formula, space group, case, method, remark, result
ReMo3S5Se3, "Pm, #6", -1.5% biaxial strain in the (001) plane, GFN1-xTB (tight binding), doubtful: it relaxed to a cell whose proportions differ from the given one's by over 8%, calculated electronic band gap 0.00 eV
IrPt3Si4, "Cm, #8", -1% uniaxial strain along [001], DFT (PBEsol), -, mean atomic volume 14.6 Å3/atom